Au5Cu intermetallic, (100) thin film, ≈10-Å-thick layer by WC (remark: doubtful) -> density of states within about 0.2 eV of the Fermi energy 0.338 states/eV per atom
CaRuNiSi2 (calcium ruthenium nickel silicide) (space group I-4m2), (100) surface, 4.0-Å-thick slab by GGA-PBEsol (remark: doubtful) -> density of states within about 0.2 eV of the Fermi energy 0.728 states/eV per atom
Ca3Pd2Au intermetallic (space group Cmmm) by r2SCAN+SOC -> density of states within about 0.2 eV of the Fermi energy 0.303 states/eV per atom
LaPdSi (space group I41md), (100) surface, 8.5 Å film by r2SCAN+D3(BJ)-ATM -> density of states within about 0.2 eV of the Fermi energy 0.552 states/eV per atom